Computed values

dissociation of gaseous Pt(O2CH)2 into Pt(O2CH) and O2CH / ωB97M-V//ωB97X-D3(BJ) (remark: not checked against measurements) / bond dissociation energy at 0 K: 4.64 eV
Heusler LuCu2In (space group Fm-3m) / HSE06 (remark: not checked against measurements) / ρλ at constant λ: 15.3 ×10⁻¹⁶ Ω m²
surface-bound CO on aluminum-terminated Al3Ti(110) / rev-vdW-DF2 (remark: this method missed its lab check) / energy of adsorption (negative = exothermic): -1.27 eV / formation energy w.r.t. CH4(g) + H2O(g) + H2(g): 1.48 eV
a 5-layer stack of MoS2 in AbA BcB AbA BcB AbA stacking, sites lettered from the bottom, anions in capitals / HSE06 on r²SCAN+rVV10 geometries (remark: not checked against measurements) / ΔV (electrostatic potential averaged over atomic sites, layer 2 − layer 1, counted from the bottom): -42.0 mV / ΔV (electrostatic potential averaged over atomic sites, layer 3 − layer 2, counted from the bottom): 49.7 mV / ΔV (electrostatic potential averaged over atomic sites, layer 4 − layer 3, counted from the bottom): -49.7 mV / ΔV (electrostatic potential averaged over atomic sites, layer 5 − layer 4, counted from the bottom): 42.0 mV
alpha-AlF3 (01-12), 5-fold coordinated site, reaction Al(TMEDA)* + 3 F* → Al vacancy + AlF3(TMEDA)(g) (TMEDA = tetramethylethylenediamine) at a top Al atom (originally bonded to 5 F), simulation cell with a 1.92 nm² cross-section parallel to the surface / r²SCAN+rVV10 (remark: not checked against measurements) / energy to desorb the etch product: 6.26 eV
isolated neutral Tc–Pb atom pair, zero of energy at infinitely separated atoms, lowest electronic state obtained / scalar-relativistic LDA (remark: not checked against measurements) / two-body interaction energy at 0.4 Å separation: 7957.3 eV / two-body interaction energy at 0.45 Å separation: 5555.1 eV / two-body interaction energy at 0.5 Å separation: 3987.9 eV / two-body interaction energy at 0.6 Å separation: 2205.4 eV / two-body interaction energy at 0.7 Å separation: 1279.4 eV / two-body interaction energy at 0.8 Å separation: 755.7 eV
beta-N4Si3 (space group No. 176), iridium dopant on a silicon site, total spin moment of 0 μB in the -3 charge state and 1 μB in the -4 charge state / r2SCAN (remark: an unsure charge correction; such barriers missed their lab check, and real ones can be far lower) / ΔE_b for electron capture, q = -3 (classical, from potential energy curves along the configuration coordinate): 0.01 eV / activation barrier for capture of an electron at charge -3, Marcus model: 0.01 eV / Marcus barrier height for hole trapping at the defect with charge -4: 1.61 eV
amorphous In-Ga-Zn-O (In:Ga:Zn = 1:2:1), In atom (bonded to 4 O; 3.92 Å from the defect) at interstitial H (charge -1; as a hydroxyl; nearest metals Ga at 2.4 Å, In at 2.5 Å, Ga at 3.0 Å, In at 3.3 Å and Ga at 3.3 Å) / r2SCAN (remark: not checked against measurements; a learned potential made the glass; metals trap two of the electrons, and in HSE06 such forms are almost never as stable as charge +1; includes a lasting rearrangement of the glass; without the cell's charged background, about 0.2 eV higher per unit of positive charge; with the core hole its sign may differ) / In 1s binding energy shift in the initial-state approximation, relative to the In mean in the pristine film: 0.45 eV / initial-state indium 1s core-electron binding energy minus that of the same atom without the defect: 0.18 eV
low-density non-crystalline InGaZnO4 (mass density 5.24 g/cm³), O atom (bonded to 3 In and 1 Zn; 3.05 Å from the defect) at interstitial H (charge -1; as a hydroxyl; nearest metals Ga at 2.4 Å, Zn at 2.5 Å, Ga at 2.6 Å, Zn at 2.6 Å and Zn at 3.0 Å) / r2SCAN (remark: not checked against measurements; a learned potential made the glass; metals trap two of the electrons, and in HSE06 such forms are almost never as stable as charge +1; includes a lasting rearrangement of the glass; without the cell's charged background, about 0.2 eV higher per unit of positive charge; with the core hole its sign may differ) / O 1s binding energy shift in the initial-state approximation, relative to the O mean in the pristine film: -0.33 eV / initial-state oxygen 1s core-electron binding energy minus that of the same atom without the defect: -0.17 eV
the reaction Ru(CH2CHCHCH2)* → Ru* + CH2CHCHCH2* on Ru(10-15) / rev-vdW-DF2 (remark: this method missed its lab check) / activation barrier relative to the adsorbed reactant: 0.82 eV
4H-CSi, gold dopant on a silicon site, 4H polytype, hexagonal silicon site, q = -1, 2 unpaired spins / HSE06 (remark: its small supercell probably lowers the symmetry; from a small supercell, whose images affect the defect strongly; the force constants are rough) / Au–C stretching force constant for the nearest C atom: 8.8 eV/Å² / radial force constant k_r between Au and each of the 2nd to 4th closest neighbouring C atoms: 7.4 eV/Å²
As2Se3 (space group C2/m), interstitial O / DD-RSH-CAM / shortest O–As bond length, q = 0: 1.73 Å / shortest O–As bond length, q = -2: 1.74 Å
adsorbed WCl6 on unpassivated Si(100) with a p(2×2) buckled-dimer reconstruction, coverage 0.85 per nm², reacted: split into WCl3 (on Si) and 3 × Cl (on Si), 3 W-Cl bonds opened / r²SCAN+rVV10 (remark: this method missed its lab check; other products may be lower) / adsorption energy with surface reaction, referenced to the gas-phase molecule (exothermic negative): -5.58 eV
amorphous In-Ga oxide (In:Ga = 1:1), O atom (neighbours Ga at 1.93 Å (which has 3 O), Ga at 1.93 Å (6 O), In at 2.19 Å (6 O); 3.29 Å from the defect) at an O vacancy holding one H (charge -1; as H on metal; the missing O was bonded to 3 In and 1 Ga; nearest metals Ga at 1.7 Å, In at 1.8 Å, In at 2.5 Å, Ga at 3.6 Å and Ga at 3.7 Å) / r2SCAN (remark: not checked against measurements; a learned potential made the glass; metals trap two of the electrons, and in HSE06 such forms are almost never as stable as charge +1; without the cell's charged background, about 0.2 eV higher per unit of positive charge; with the core hole its sign may differ) / O 1s binding energy shift in the initial-state approximation, relative to the O mean in the pristine film: -0.46 eV / initial-state oxygen 1s core-electron binding energy minus that of the same atom without the defect: -0.45 eV
α-cristobalite SiO2(101) with 4.9 single silanols per nm², etch step (*O)3SiF + H2O(g) → (*O)2SiF(OH) + *OH (H2O breaking the Si-O back bond), 1.63 nm² cell / r²SCAN+rVV10 (remark: not checked against measurements) / reactant adsorption energy before reaction (negative means binding): -0.69 eV / reaction energy relative to the separated reactants: 0.41 eV / energy change of reaction from isolated reactants to product, best site found: -0.19 eV
gas-phase reaction Al(C2H5)Br2 → AlHBr2 + C2H4 / r²SCAN+rVV10//PBE0-D3(BJ) (remark: the same calculation in ωB97M-V missed its lab check on main-group barriers; the saddle lies below the separated products) / Eyring activation enthalpy at 298 K (single step): 134.3 kJ mol⁻¹